r2SCAN meta-GGA predicts that Hf2CuIn intermetallic [P4/mmm, tetragonal] has a density of states at the Fermi energy of 0.61 per eV per atom.

r2SCAN meta-GGA gives Nb14FePt intermetallic [P4/mmm, tetragonal] a density of states at the Fermi energy of 0.74 per eV per atom.